Computed values

Within HSE06 on r2SCAN+rVV10 geometries, W_Ti at the 180° (100) domain wall in tetragonal BaTiO$_{3}$ (a and b locked to those of SrTiO$_{3}$, defect with q = +2 at (0.5, 0.5, 0.5) (non-polar parent cell, fractional), A$_{wall}$ = 65 Å² per defect) (remark: not checked against measurements; uncorrected for its images' field, which can attract the wall) is found to have a binding energy to the wall (positive if they attract) of 0.002 eV and a size of its energy difference between the two domains of 0.000 eV.

Within HSE06 on r2SCAN+rVV10 geometries, Si in place of Hf at the 180° domain wall on (100) in polar orthorhombic (Pca21) HfO2 (with the tetragonal pattern kept and the polar layers in register, charge 0, defect at (0, 0, 0) of the non-polar parent's cell, one defect per 51 Å² of wall) (remark: not checked against measurements; the fixed cell favours places midway through a step; the wall is held partway through a step, so it depends on the defects' spacing) is found to have a binding energy to the wall (positive if they attract) of 0.695 eV.

Within PBEsol on r2SCAN+rVV10 geometries, a vacant O site at the 180° domain wall lying in the (100) plane of the polar o-phase (Pca2₁) of Hf$_{0.5}$Zr$_{0.5}$O$_{2}$ (with the tetragonal pattern reversed and the polar layers in register, cations ordered in planes that alternate along c, charge +2, defect at (0.25, 0.75, 0.25) of the non-polar parent's cell, 3-fold O site, one defect per 51 Å² of wall) (remark: not checked against measurements; the wall slides freely from some places; the wall is held partway through a step, so it depends on the defects' spacing; uncorrected for its images' field, which can attract the wall) is found to have a binding energy to the wall (positive if they attract) of 1.027 eV.

Within HSE06 on r2SCAN+rVV10 geometries, N-doped 180° (100) domain wall (N on the O site) in the polar orthorhombic Pca2_1 phase of HfO$_{2}$ (no sign change of the tetragonal X$_{2}$⁻ mode, polar layers in register, net charge -1, defect at fractional position (0.25, 0.75, 0.25) of the nonpolar parent, O site with CN = 3, wall area 51 Å² per defect) (remark: not checked against measurements; the fixed cell favours places midway through a step; uncorrected for its images' field, which can attract the wall) is found to have a binding energy to the wall (positive if they attract) of 0.073 eV.

a vacancy of O at the 180° domain wall on (010) in polar orthorhombic (Pca21) HfO2 (with the tetragonal pattern reversed and the polar layers in register, which is locally Pbca, charge +1, defect at (0.25, 0.75, 0.25) of the non-polar parent's cell, 3-fold O site, one defect per 53 Å² of wall) was studied in r2SCAN on r2SCAN+rVV10 geometries (remark: not checked against measurements; uncorrected for its images' field, which can attract the wall), where its binding energy to the wall (positive if they attract) equals 0.000 eV and its size of its energy difference between the two domains equals 0.001 eV.

Within r2SCAN on r2SCAN+rVV10 geometries, P substituting for N at the 180° domain wall on (10$\bar{1}$0) in wurtzite GaN (IDB* boundary (zigzag), defect carrying charge 0, sheet density of one defect per 99 Å²) (remark: not checked against measurements) is found to have a binding energy to the wall (positive if they attract) of 0.017 eV and a size of its energy difference between the two domains of 0.000 eV.

La in place of Hf paired with a vacancy of O at the 180° domain wall on (010) in polar orthorhombic (Pca21) Hf0.5Zr0.5O2 (with the tetragonal pattern reversed and the polar layers in register, which is locally Pbca, cations ordered in planes that alternate along c, charge +1, defect at (0, 0, 0) and (-0.25, -0.25, -0.25) of the non-polar parent's cell, 3-fold O site, one defect per 53 Å² of wall) was studied in HSE06 on r2SCAN+rVV10 geometries (remark: not checked against measurements; uncorrected for its images' field, which can attract the wall), where its binding energy to the wall (positive if they attract) equals -0.021 eV and its size of its energy difference between the two domains equals 1.300 eV.

Within LDA on r2SCAN+rVV10 geometries, La in place of Hf at the 180° domain wall on (100) in polar orthorhombic (Pca21) HfO2 (with the tetragonal pattern kept and the polar layers in register, charge -1, defect at (0, 0, 0) of the non-polar parent's cell, one defect per 51 Å² of wall) (remark: not checked against measurements; the wall slides freely from some places; the fixed cell favours places midway through a step; uncorrected for its images' field, which can attract the wall) is found to have a binding energy to the wall (positive if they attract) of 0.165 eV.

a proton bound to O at the 180° domain wall on (11-20) in R3c LiNbO3 (the Y wall, charge +1, defect at (0.25, 0.625, 0.875) of the non-polar parent's rhombohedral cell, one defect per 82 Å² of wall) was studied in r2SCAN on r2SCAN+rVV10 geometries (remark: not checked against measurements; the defect changes its form as the wall passes; uncorrected for its images' field, which can attract the wall), where its binding energy to the wall (positive if they attract) equals 0.052 eV and its size of its energy difference between the two domains equals 0.016 eV.

Within LDA on r2SCAN+rVV10 geometries, Sc in place of Al at the 180° domain wall on (21-30) in wurtzite AlN (an IDB* with a kink every 2½ cells, whose step moves those kinks, charge 0, one defect per 123 Å² of wall) (remark: not checked against measurements) is found to have a binding energy to the wall (positive if they attract) of 0.096 eV and a size of its energy difference between the two domains of 0.000 eV.

Within HSE06 on r2SCAN+rVV10 geometries, a 180° domain wall on (100) in tetragonal PbTiO$_{3}$ containing an O vacancy (a and b locked to those of SrTiO$_{3}$, defect with q = +2 at (0.5, 0, 0.5) (non-polar parent cell, fractional), A$_{wall}$ = 65 Å² per defect) (remark: not checked against measurements; uncorrected for its images' field, which can attract the wall) is found to have a binding energy to the wall (positive if they attract) of 0.237 eV and a size of its energy difference between the two domains of 0.002 eV.

a vacancy of N at the 180° domain wall on (21-30) in wurtzite AlN (an IDB* with a kink every 2½ cells, whose step moves those kinks, charge +3, one defect per 123 Å² of wall) was studied in HSE06 on r2SCAN+rVV10 geometries (remark: not checked against measurements; uncorrected for its images' field, which can attract the wall), where its binding energy to the wall (positive if they attract) equals 0.501 eV and its size of its energy difference between the two domains equals 0.000 eV.